DFT results

r²SCAN gives Ce₂CoRu₃ (R-3m, no. 166) a quadrupole coupling size (Ru) of 122 MHz and a highest NQR line (Ru) of 33.6 MHz.
r²SCAN gives Y₂FeIn (P4/mmm, no. 123) an interband ε2 (3 eV) of 19 and an interband ε2 (5 eV) of 6.6.
r²SCAN predicts that URu3B2 (P6/mmm) has a sizes of spin moments (with spin-orbit coupling, U) of 1.39 μB, a sizes of spin moments (with spin-orbit coupling, Ru) of 0.15 μB and a net spin moment (with spin-orbit coupling) of 1.14 μB per formula unit.
r2SCAN+rVV10 predicts that C14H18Cu2N2O14 (P-1) has an energy above hull of 152 meV/atom, a cohesive energy of 4.81 eV/atom and a density of 2.06 g/cm³.
r2SCAN+rVV10 gives HgGaSBr (P3m1, no. 156) an electron mass (in the ab plane) of 0.23 m_e and an electron mass (along c) of 0.28 m_e.
r²SCAN predicts that HoRuGa₃ (Pm-3m, no. 221) has an interband ε2 (3 eV) of 14 and an interband ε2 (5 eV) of 11.
r2SCAN+U+rVV10 gives Cs₃CoCl₅ (I4/mcm, no. 140) an electrons per atom (filled shells, Cs 5p) of 6.0, a band centre from the valence band top (filled shells, Cs 5p) of -6.28 eV, an electrons per atom (filled shells, Co 3d) of 7.2, a band centre from the valence band top (filled shells, Co 3d) of -2.78 eV, an electrons per atom (filled shells, Cl 3p) of 5.7 and a band centre from the valence band top (filled shells, Cl 3p) of -1.36 eV.
r2SCAN shifted to the HSE06 gap gives Cu3In2(PO4)4 (P21/c) a refractive index at long wavelengths of 1.72, an electronic permittivity of 2.96, a refractive index at 589 nm of 1.75, a birefringence at long wavelengths of 0.068, a birefringence at 589 nm of 0.077 and a Abbe number of 37.
r²SCAN gives KPb2NpO6 (C2/m) an electrons per atom (filled shells, Np 6d) of 1.7, a band centre from the valence band top (filled shells, Np 6d) of -3.61 eV, an electrons per atom (filled shells, Np 5f) of 3.5, a band centre from the valence band top (filled shells, Np 5f) of -2.06 eV, an electrons per atom (filled shells, O 2p) of 4.6 and a band centre from the valence band top (filled shells, O 2p) of -2.13 eV.
r²SCAN predicts that Zr₆Rh₅Pd (Immm, no. 71) has a states at the Fermi level per eV per atom of its element (Zr 4d) of 0.86, a states at the Fermi level per eV per atom of its element (Rh 4d) of 0.56 and a states at the Fermi level per eV per atom of its element (Pd 4d) of 0.23.
r²SCAN predicts that Hf₆NiSn₂ (P-62m, no. 189) has a mean interband ε2 from 800 to 2500 nm of 25.
r²SCAN gives LaCu₂Al₉ (I4₁/amd, no. 141) a states at the Fermi level of 0.44 per eV per atom.